First-principles data

With HSE, we obtain for a C dangling bond (backed by three Si, a C adatom over a second-layer C) with added H near the interface of SiO2 on the polar faces of 4H-SiC (model 2) (0.4 Å from interface 1 on the amorphous SiO2 side, Si-face (0001) 4H-SiC/SiO2 interface) (remark: one site in one model; a lower structure may be missing; the defect moves or rebonds away from this site; this method missed its lab check) a binding energy (positive if bound) relative to interstitial H 7.2 Å into the 4H-SiC (Fermi level at the VBM of 4H-SiC) of 1.87 eV.